a vacancy of Sn beside an adatom of H in free-standing monolayer 1T-SnS2 was studied in r2SCAN+rVV10, where its preferred charge state when the Fermi level lies at the middle of the band gap equals 1 e.

Si_S in free-standing monolayer 1T-PtS<sub>2</sub> was studied in DFT-HSE06 (remark: a charge is only barely stable), where its preferred charge state when the Fermi level lies at the middle of the band gap equals 0.00 e, its largest stable q (signed) equals 1 e and its most negative stable charge state equals -1 e.